Computed values

Calculations on SiO adsorbed on Si-terminated Mo5Si3(110) with r²SCAN+rVV10//rev-vdW-DF2 (remark: the same calculation in rev-vdW-DF2 missed its lab check on binding energies) yield a harmonic free energy of adsorption at 10 Pa (200 °C) of -1.38 eV, a harmonic free energy of adsorption at 10 Pa (300 °C) of -1.13 eV and a harmonic free energy of adsorption at 10 Pa (400 °C) of -0.88 eV.
Calculations on monoclinic P21/c HfO2 with 12.5% cation-site Er doping and 3.12% of O sites vacant for charge compensation (cell and ions relaxed to zero stress, single Hf28Er4O62 SQS cell) with PBEsol yield a mean static permittivity (at fixed strain) of 17.9, a lowest principal static permittivity (at fixed strain) of 15.5, a middle principal static permittivity (at fixed strain) of 18.3 and a highest principal static permittivity (at fixed strain) of 20.0.
Calculations on wurtzite AlN with Ca on 25% of the cation sites and Hf on 25% of the cation sites (stress-free, one quasi-random Al24Ca12Hf12N48 cell, single domain) with PBEsol (remark: not checked against measurements) yield a piezoelectric constant e33 of 2.68 C/m², a piezoelectric constant e31 of -0.63 C/m², a piezoelectric constant e15 of -0.29 C/m² and a piezoelectric constant e31,f of a clamped film of -2.79 C/m².
Calculations on the process e⁻ + Y(OH)2 → Y(OH) + OH⁻ (dissociative attachment, gas phase) with r²SCAN-D4//ωB97X-D3(BJ) (remark: not checked against measurements) yield a thermochemical threshold energy at 0 K of 3.64 eV.
With detailed balance with unit sticking on r²SCAN+rVV10//rev-vdW-DF2, we obtain for AlCpI2 adsorbed on Al/Sc-terminated Al3Sc(111) (remark: the same calculation in rev-vdW-DF2 missed its lab check on binding energies) a log10 of the desorption rate constant in s⁻¹ (200 °C) of -7.3, a log10 of the desorption rate constant in s⁻¹ (300 °C) of -3.1 and a log10 of the desorption rate constant in s⁻¹ (400 °C) of -0.1.
Calculations on an O atom (bonded to 2 In and 1 Ga; to 3 In and 1 Ga without the defect; 3.62 Å from the defect) at interstitial H (charge +1; as a hydroxyl; nearest metals Ga at 2.4 Å, In at 2.7 Å, In at 2.8 Å, Ga at 3.1 Å and Ga at 3.3 Å) in amorphous In-Ga-O with In:Ga = 1:1 with r2SCAN (remark: such values missed their lab check; a learned potential made the glass) yield a quadrupole coupling C_Q of ¹⁷O of 4.89 MHz and a field-gradient asymmetry η of 0.77.
With PBE0-D3(BJ)/SMD//B3LYP-D4, we obtain for the bond-cleaving attack of water, assisted by ethylenediamine (en), on the Si–N bond of the Si3N4 cluster model Si(NHSiH3)2F-NHSiH3 in the aqueous phase (1 M etchant, 3 more waters treated explicitly, associative channel) (remark: this method missed its lab check; ωB97M-V's Si-N barriers are far below those from measured etch rates) a Gibbs energy barrier at 25 °C (largest rise from the reactants or any minimum reached first) of 48.6 kJ/mol and a log10 of the Eyring rate per bond in s⁻¹ (25 °C, 1 mol/L of etchant) of 4.3.
With scalar-relativistic r²SCAN, we obtain for an isolated Zr⁰–Ta⁰ atom pair (tantalum projectile, zirconium target at rest, energies in the laboratory system, classical scattering by the repulsive branch of the lowest state identified) (remark: not checked against measurements) a nuclear stopping cross section (at 298 eV) of 637 eV Å², a nuclear stopping cross section (at 895 eV) of 1270 eV Å², a nuclear stopping cross section (at 2984 eV) of 2470 eV Å² and a nuclear stopping cross section (at 8951 eV) of 4130 eV Å².